Calculated properties

r2SCAN predicts that Mn solute at the (10-13)[1-210] symmetrical tilt grain boundary in hcp Ru (solute coverage of one atom per 0.67 nm²) (remark: not checked against measurements; the host has moments that may be an artifact) has an E_seg^FS (substitutional site in bulk Ru → most stable site on either fracture surface, negative = bound) of -1.01 eV.